Simulation summary

Calculations on CaAlSiN3 (Cm) (wavelength: 1064) with at 1064 nm, r2SCAN carried to HSE06's gap by Miller's rule yield an effective nonlinear optical coefficient at 1064 nm maximized over phase-matching directions of 0.00 pm/V, a d_eff²/n³ for phase-matched SHG at 1064 nm of 0.00 pm²/V², a Kurtz–Perry effective NLO coefficient d_KP at a fundamental wavelength of 1064 nm of 1.26 pm/V and a maximum second-order NLO coefficient d with the second harmonic co-polarized with the 1064 nm pump of 2.44 pm/V.
With r2SCAN+rVV10, we obtain for ScTe2O5Cl (P-1) a calculated smallest direct band-gap energy E_g,dir of 2.88 eV.
With r2SCAN, averaged at 300 K, we obtain for Tl3BS3 (P21/m) a direction-averaged hole mass of 0.65 m₀.
With optB86b-vdW, we obtain for 1T-NbS2 a net spin moment of 0.00 μB/atom.
Calculations on NbO2I (Ama2) with r2SCAN yield a hole effective mass in the heaviest direction of 2.25 m₀, a splitting between the top two valence bands at the VBM of 0.27 eV, a smallest vertical gap to the next band up among states near the conduction band edge of 0.26 eV, a closest approach in energy of the top valence band to the next lower band around the VBM of 0.00 eV and a mean in-plane m_e* (r²SCAN) of 0.49 m₀.
With r2SCAN, we obtain for AlRhO3 (P63/mmc) an electron effective mass of 1.36 m₀.
Calculations on Li6Ir7Al16 (Fm-3m) with r2SCAN yield a solar absorptance of a flat surface of 41 %, a −Re(ε)/Im(ε) at a wavelength of 633 nm of 0.67, a power reflection coefficient at 633 nm of 58 %, a T_vis (daylight, 10 nm thick film) of 51 %, a polarization-dependent reflectance difference (633 nm) of 0 points and a principal plasma energy ratio ħω_p,mid/ħω_p,max of 1.
With LDA, of the electrons alone, at long wavelengths, we obtain for Y2ZrO5 (P-1) a n of 2.129 and a birefringence of 0.067.
With r2SCAN, we obtain for BaSiS3 (P63/mmc) a calculated E_gap of 0.80 eV.
Calculations on Tl2Au2SiS4 (Ibam) with r2SCAN yield a cell volume per atom of 24.7 Å³ per atom.
Calculations on Ca4Ga2As2S3 (P-6m2) with r2SCAN yield a highest zone-centre vibrational wavenumber excluding the longitudinal-optical (LO) shift of 344 cm^-1, a frequency ω of the phonon with the highest infrared intensity of 228 cm^-1, a fraction of the total IR intensity in the strongest line of 47 %, an IR intensity of the strongest mode of 2099 km/mol per formula unit and a ΣI_IR/V (all modes) of 17.52 km/mol per Å³.
Calculations on Li2PtSi (P63/mmc) with r2SCAN, for the best-conducting or the mean polarisation (remark: above a zero of ε1 at 4.55 eV that is too damped to count) yield an energy ħω_pl of the lowest plasma resonance (highest-conductivity or mean polarisation) of 9.71 eV.
Calculations on Bi4O7 (P212121) with r2SCAN yield an ε_inf of 6.51.
With r2SCAN+rVV10, we obtain for CsMgCl3 (P63/mmc) a cell volume per atom of 27.4 Å³ per atom.
Calculations on RhSeCl (P63mc) with r2SCAN+rVV10 yield a hole effective mass in the heaviest direction of 3.16 m₀, a splitting between the top two valence bands at the VBM of 0.25 eV, a smallest vertical gap to the next band up among states near the conduction band edge of 0.16 eV, a closest approach in energy of the top valence band to the next lower band around the VBM of 0.00 eV and an averaged effective mass of the heavier carrier type (electron or hole) of 2.22 m₀.
With linear response in PBEsol, we obtain for ScZrMoAl3 (R-3m) a total EPC strength of 0.35.